Computed values

According to r²SCAN+U, RbU(SO₄)₂ (space group P6₃/mmc) has a quadrupole coupling size (S) of 0.861 MHz and a highest NQR line (S) of 0.431 MHz.
At the HSE06 level, CaBi₂Ta₂O₉ (space group Cmc2₁) shows a theoretical least direct gap of 4.29 eV.
At the r²SCAN+rVV10 level, YScC (space group P3m1) shows a band centre from the Fermi level (filled shells, Sc 3d) of -1.70 eV and a band centre from the Fermi level (filled shells, C 2p) of -2.09 eV.
At the r²SCAN + spin-orbit coupling level, electrons in Pb5Zr4TiO15 (space group Cm) shows a Seebeck coefficient at 300 K (doping 1e+18 per cm³) of -498 μV/K, a Seebeck coefficient at 300 K (doping 1e+19 per cm³) of -305 μV/K, a Seebeck coefficient at 300 K (doping 1e+20 per cm³) of -143 μV/K and a Seebeck coefficient at 300 K (doping 1e+21 per cm³) of -47 μV/K.
At the r²SCAN+rVV10 level, Ag₂IrCl₆ (space group R-3) shows a sizes of spin moments (with spin-orbit coupling, Ir) of 0.04 μB and a net spin moment (with spin-orbit coupling) of 0.07 μB per formula unit.
At the HSE06 level, a complex of antisite Ga on the As sublattice and a Se substitutional on As (Ga_{As}–Se_{As}) in GaAs shows a binding energy (positive if they attract) (Ga_As(0) + Se_As(+1) → Ga_As–Se_As(+1)) of 0.12 eV, a binding energy (positive if they attract) (Ga_As(-1) + Se_As(+1) → Ga_As–Se_As(0)) of 0.35 eV and a binding energy (positive if they attract) (Ga_As(-2) + Se_As(+1) → Ga_As–Se_As(-1)) of 0.59 eV.
At the HSE06 level, Cs₃CuCd₂Br₉ (space group P-3m1) shows a theoretical band gap of 0.92 eV.
According to r2SCAN, the 197Au Mössbauer spectrum of CuAuGa (space group I4mm) has a quadrupole splitting (Au) of -2.13 mm/s, a field gradient Vzz (Au) of -20.1 ×10²¹ V/m² and a field gradient's asymmetry (Au) of 0.00.